Calculated properties

DyGe2Mn2 (space group I4/mmm)
functional: r2SCAN
energy cost of the most favourable interchange of two atoms of different species: 2.38 eV

Li3Ni2O6Sb (space group C2/m)
functional: r²SCAN+U
shear modulus of elasticity: 71 GPa
modulus of elasticity in tension: 179 GPa

RuTmZn(101) (space group Pnma)
functional: r2SCAN
electron work function: 3.43 eV

ordered Hg0.25Cd0.75S (space group P-43m), Sn-on-S substitution
functional: r²SCAN+rVV10, against HSE06's band edges
defect PL peak position: 0.00 eV
classical barrier for nonradiative carrier capture: 0.00 eV

Fe6PbGe (space group P4/mmm)
functional: r2SCAN
mass density: 9.43 g/cm³
energy above the convex hull of competing phases: 244 meV/atom
cohesive energy (E_coh): 4.14 eV/atom
Fermi-level density of states: 0.46 per eV per atom

NbNi15Si24(0001) (space group P3m1), without spin polarization
functional: r2SCAN
surface energy γ: 1.50 J m⁻²

CNi32 (space group Pm-3m), without spin polarization
functional: r2SCAN
formation energy from the elements: 0.12 eV/atom

ScIn3N4 (space group Cm)
functional: DD-RSH-CAM with spin-orbit coupling
computed DD-RSH-CAM minimum direct gap minus fundamental gap: 0.00 eV

GaLiSe4Zn2 (space group I-42m)
functional: r2SCAN
formation energy from the elements: -0.95 eV/atom

Ag7BaCl12 (space group Im-3)
functional: r²SCAN+rVV10
V/N: 23.1 Å^3/atom

OsBe7Ge8As16 (space group P1), (1-10) surface
functional: r2SCAN
surface energy γ: 0.74 J m⁻²

Zn2SnSiP4 (space group I-4), Li on Zn's site
functional: a hydrogen-like model (on r²SCAN's band mass)
remark: a hydrogen-like estimate
deepest defect energy level (above the VBM or below the CBM, whichever is closer): 0.04 eV
dopant acceptor ionization energy E_A − E_V: 0.04 eV

CuO6Ru2 (space group P321)
functional: r2SCAN
formation energy from the elements: -0.98 eV/atom

BiO6VZn2 (space group P-1), gap: HSE06, wavelength: 589, thickness: 500
functional: r²SCAN with spin-orbit coupling, by independent particles and with the shift to HSE06's gap
spread in the absorption edge across light polarizations with SOC: 0.05 eV
absorption coefficient α at λ = 589 nm (SOC included): 0 per μm
maximum theoretical photovoltaic efficiency of a 500 nm thick absorber layer including spin-orbit coupling: 0.0 %
ε_∞ (IPA+SOC): 4.61
Abbe number ν_d with spin-orbit interaction included: 21.2

Ca2Ni7 (space group R-3m)
functional: r2SCAN
mass density: 6.51 g/cm³
energy above the convex hull of competing phases: -3 meV/atom
cohesive energy (E_coh): 4.19 eV/atom
Fermi-level density of states: 0.72 per eV per atom

Ba2Ir3O8 (space group C2/m)
functional: r²SCAN (on a learned potential's structures, which DFT didn't relax again where its forces were small, with any size correction from that potential's own relaxations)
E_m(V_O) along the lowest-barrier path: 1.90 eV